Calculations on the Zn-vacancy pair (Zn_Si–Va_Si) in c-silicon (charge -1, spin 1/2, about Cs symmetry, nucleus: Si with 4 Si at 2.35 to 2.36 Å, 3.98 Å from the atom with the most spin, mean of 2 alike) with DD-PBE0 on HSE06 geometries (remark: the isotropic part lacks core polarization) yield a Si-29 contact hyperfine constant of -11.1 MHz and an anisotropic ²⁹Si hyperfine constant b (A∥ = a + 2b) of -2.82 MHz.

Calculations on the F-P pair (F_C–P_Si) in 4H-silicon carbide (4H polytype, charge +1, spin 1/2, on the hexagonal site of Si and the quasi-cubic site of C, about C1 symmetry, nucleus: Si with 4 C at 1.88 to 1.91 Å, 3.09 Å from the atom with the most spin) with PBEsol on HSE06 geometries (remark: the isotropic part lacks core polarization) yield a Si-29 contact hyperfine constant of -19.6 MHz and an anisotropic ²⁹Si hyperfine constant b (A∥ = a + 2b) of -2.31 MHz.

With r2SCAN on HSE06 geometries, we obtain for a Fe-on-Si substitution in β-silicon nitride (charge -1, spin 5/2, about Cs symmetry, nucleus: Si with 4 N at 1.69 to 1.75 Å, 3.11 Å from the atom with the most spin, mean of 2 alike) (remark: the isotropic part lacks core polarization) a Si-29 contact hyperfine constant of -2.43 MHz and an anisotropic ²⁹Si hyperfine constant b (A∥ = a + 2b) of -0.51 MHz.

With PBEsol on HSE06 geometries, we obtain for the C-Mg pair (C_Si–Mg_Si) in low quartz (silica) (charge -1, spin 1/2, about C1 symmetry, nucleus: Si with 4 O at 1.56 to 1.65 Å, 4.66 Å from the atom with the most spin) (remark: the isotropic part lacks core polarization) a Si-29 contact hyperfine constant of -0.34 MHz and an anisotropic ²⁹Si hyperfine constant b (A∥ = a + 2b) of -0.59 MHz.